Calculated properties

additional antimony atom in the amorphous La2O3 matrix, q = +3, cell-to-cell mean; DD-PBE0 on r2SCAN geometries (remark: not checked against measurements; a learned potential made the glass; a saddle is unconfirmed; a lower path may be missing; the glass settles at the lowest site, which raises the barrier); barrier for 10 Å migration out of its deepest site 7.20 eV
an extra Rh atom in amorphous Na2Si2O5, charge +1, mean over cells; PBEsol on r2SCAN geometries (remark: not checked against measurements; a learned potential made the glass); barrier for 10 Å migration out of its deepest site 2.43 eV
an extra Cd atom in porous organosilicate glass (SiCOH) with two methyl groups to three Si, charge 0, mean over cells; DFT (r2SCAN) (remark: not checked against measurements; the glass is a bond-switching model); barrier for 10 Å migration out of its deepest site 0.09 eV
an extra Ni atom in organosilicate glass (SiCOH) with one methyl group to three Si, charge +1, mean over cells; HSE06 on r2SCAN geometries (remark: not checked against measurements; the glass is a bond-switching model; a saddle is unconfirmed; a lower path may be missing); barrier for 10 Å migration out of its deepest site 0.76 eV
an extra Ag atom in amorphous Ta2O5, charge +1, mean over cells; DFT (r2SCAN) (remark: not checked against measurements; a learned potential made the glass; a lower path may be missing); barrier for 10 Å migration out of its deepest site 1.43 eV
extra Co atom in H-free amorphous silicon oxycarbide with 9% C, q = 0, cell-to-cell mean; DD-PBE0 on r2SCAN geometries (remark: not checked against measurements; the glass is a bond-switching model; an electronic state is unsure); barrier for 10 Å migration out of its deepest site 2.72 eV
additional iridium atom in the amorphous MgAl2O4 matrix, q = +1, cell-to-cell mean; PBEsol on r2SCAN geometries (remark: not checked against measurements; a learned potential made the glass; a lower path may be missing); barrier for 10 Å migration out of its deepest site 2.62 eV
additional zinc atom in the amorphous Ta3N5 matrix, q = +2, cell-to-cell mean; r2SCAN+rVV10 on r2SCAN geometries (remark: not checked against measurements; a learned potential made the glass; a lower path may be missing); barrier for 10 Å migration out of its deepest site 2.91 eV
additional rhodium atom in the amorphous La2O3 matrix, q = +1, cell-to-cell mean; DFT (r2SCAN) (remark: not checked against measurements; a learned potential made the glass; a lower path may be missing; the glass settles at the lowest site, which raises the barrier); barrier for 10 Å migration out of its deepest site 2.85 eV
an extra Ni atom in amorphous Ta2O5, charge 0, mean over cells; PBEsol on r2SCAN geometries (remark: not checked against measurements; a learned potential made the glass); barrier for 10 Å migration out of its deepest site 0.92 eV
additional Ir atom in carbon-doped oxide (SiCOH) with one methyl per Si atom, q = +1, cell-to-cell mean; r2SCAN+rVV10 on r2SCAN geometries (remark: not checked against measurements; the glass is a bond-switching model; a saddle is unconfirmed; a lower path may be missing); barrier for 10 Å migration out of its deepest site 2.64 eV
an extra Rh atom in silicon-rich hydrogenated amorphous silicon nitride (SiN:H) with 13% H, charge 0, mean over cells; DD-PBE0 on r2SCAN geometries (remark: not checked against measurements; the glass is a bond-switching model); barrier for 10 Å migration out of its deepest site 2.61 eV